Calculated properties

Within DFT-PBEsol, Sb diffusion along the coincidence interface of Rh(111) with Al-terminated α-Al2O3(0001) (domain-matched at 3:1 surface unit cells, 30° twist, Al2O3 carrying strains of -2.2% and -2.2%) (remark: the same calculation in r2SCAN missed its lab check; an idealized interface; the cell's two interfaces act on each other across the thin layer) is found to have an E_segr vs the solute in its ground-state site in bulk Rh (<0 = bound) of -0.95 eV.
Within DFT-PBEsol, Mo solutes at the symmetric Σ11 (113)[1-10] tilt boundary in fcc Rh (areal solute density 1.19 atoms/nm²) (remark: the same calculation in r2SCAN missed its lab check; the solute's site lies off the boundary plane) is found to have a minimum segregation energy over all sites, relative to the most stable bulk Rh site (negative if bound) of -0.01 eV.